{"formula": "Ba4MgIr3O12", "sg": "No. 166", "xc": "HSE06 hybrid DFT", "theoretical E_g (direct) [eV]": 0.80}
{"formula": "Y2H2S", "sg": "No. 164", "xc": "r2SCAN meta-GGA", "zz component of the S electric-field-gradient tensor in its principal axis system [×10²¹ V/m²]": 0.24, "quadrupole asymmetry parameter for sulfur": 0.00, "S quadrupolar coupling constant C_Q (absolute value) [MHz]": 0.403, "highest ν_NQR(S) [MHz]": 0.201}
{"formula": "GdMg", "sg": "No. 123", "xc": "r2SCAN meta-GGA", "spectral position of the reflectivity minimum [nm]": 540, "reflectance R(λ_dip) [%]": 44}
{"formula": "Sr4Al5Si6", "sg": "No. 36", "xc": "r2SCAN meta-GGA", "mean atomic volume [Å³/atom]": 23.1}
{"formula": "Ce2Zn5Sn", "sg": "No. 63", "xc": "r2SCAN meta-GGA", "mean Bader atomic volume of cerium [Å3]": 22.4, "mean Bader atomic volume of zinc [Å3]": 18.1, "mean Bader atomic volume of tin [Å3]": 31.6}
{"formula": "C10H11ClN3O4P", "sg": "No. 2", "xc": "HSE06 hybrid DFT", "theoretical band gap E_g [eV]": 3.54}
{"formula": "CaCrF5", "sg": "No. 19", "xc": "r2SCAN+U", "opposite-spin valence band edge below the VBM [eV]": 2.08, "energy separation between the spin-up and spin-down conduction band minima [eV]": 1.10}
{"formula": "C13H9BF2N2S", "sg": "No. 9", "xc": "r2SCAN+rVV10", "shear modulus [GPa]": 5.4, "Young's modulus [GPa]": 13.8, "Poisson's coefficient ν": 0.29, "crystal density [g/cm^3]": 1.59, "bulk modulus of elasticity [GPa]": 10.5, "universal anisotropy": 1.3}